Simulation summary

[PBEsol] Y4ScAlO9 [P21/c]: mean electronic relative permittivity = 3.950, long-wavelength refractive index (mean over directions) = 1.988
[PBEsol] Al4Sb3P [P-43m] (remark: doubtful): mean electronic relative permittivity = 11.35, long-wavelength refractive index (mean over directions) = 3.369
[PBEsol] CsRbAu2O2 [Immm]: mean electronic relative permittivity = 4.073, long-wavelength refractive index (mean over directions) = 2.018
[PBEsol] MgCu2SiS2Se2 [Fmm2] (remark: doubtful): mean electronic relative permittivity = 7.636, long-wavelength refractive index (mean over directions) = 2.763
[PBEsol] Mg6STeSe4 [C2/m]: mean electronic relative permittivity = 6.853, long-wavelength refractive index (mean over directions) = 2.618
[PBEsol] BaAgCuS2 [Cmme] (remark: doubtful): mean electronic relative permittivity = 8.191, long-wavelength refractive index (mean over directions) = 2.862
[PBEsol] Al2B2P3Sb [R3m] (remark: doubtful): mean electronic relative permittivity = 10.24, long-wavelength refractive index (mean over directions) = 3.200
[PBEsol] Sr2CaAs2O8 [R-3m]: mean electronic relative permittivity = 3.478, long-wavelength refractive index (mean over directions) = 1.865, birefringence (extraordinary less ordinary index) = 0.018
[PBEsol] cubic aluminum phosphide: mean electronic relative permittivity = 8.320, long-wavelength refractive index (mean over directions) = 2.884, birefringence (extraordinary less ordinary index) = 0.000 [measured: electronic permittivity 7.56, refractive index 3 (zincblende, 300 K)]
[N12] RbCdInCl6 [P312]: mean electronic relative permittivity = 2.659, long-wavelength refractive index (mean over directions) = 1.631, birefringence (extraordinary less ordinary index) = -0.120
[PBEsol] Ca3HfTi2Ir3Ga3 [Imm2] (remark: doubtful): mean electronic relative permittivity = 24.76, long-wavelength refractive index (mean over directions) = 4.976
[LDA] Rb2Li2PbO4 [C2/m]: mean electronic relative permittivity = 3.992, long-wavelength refractive index (mean over directions) = 1.998